Calculated properties

V3Rh2Ir (Cmmm) by r²SCAN => net moment 0.00 μB/atom
CrIrAl2 (Fm-3m) by r²SCAN => sizes of spin moments (with spin-orbit coupling, Cr) 3.09 μB, net spin moment (with spin-orbit coupling) 3.25 μB per formula unit